r2SCAN gives an O atom (neighbours Ga at 1.85 Å (which has 4 O), In at 2.11 Å (5 O), In at 2.12 Å (6 O)) in low-density non-crystalline InGaZnO4 (mass density 4.75 g/cm³) (defect-free, quenched sample 8) (remark: not checked against measurements; a learned potential made the glass) an initial-state chemical shift of the O 1s binding energy from its mean in the defect-free film of -0.17 eV.